| Crystal | System | Theory | Remark | Result |
|---|---|---|---|---|
| amorphous Ta2O5 with a surface OH concentration of 4.7 per nm² | reaction O-Ta(NMe2)4* + H2O → O-Ta(NMe2)3(OH)* + HNMe2 (co-reactant's ligand exchange; following O-H* + Ta(NMe2)5 → O-Ta(NMe2)4* + HNMe2; the grafted Ta is bonded to one O and one OH of the surface), surface supercell of 1.27 nm² | r²SCAN+rVV10 | one patch of a glass that a learned potential made | QTAIM (Bader) charge of the reacting Ta atom at the transition state 2.74 e; QTAIM (Bader) charge of the reacting N atom at the transition state -1.23 e |
| bare Ta(110) | reaction Hf(NMe2)4 → Hf(NMe2)3* + NMe2* (dissociative adsorption), 1.23 nm² cell | r²SCAN+rVV10 | - | QTAIM (Bader) charge of the reacting Ta atom at the transition state 0.04 e; QTAIM (Bader) charge of the reacting Hf atom at the transition state 1.93 e; QTAIM (Bader) charge of the reacting N atom at the transition state -1.28 e |